Calculated properties

Within GGA-PBEsol, La₃P₂ [R3̄m] is found to have an average volume per atom of 31 A^3/atom. Within optB88-vdW, the (100) facet of SrO₂ [Immm] (thickness t = 18.9 Å) is found to have a CBM depth below vacuum of 1.6 eV.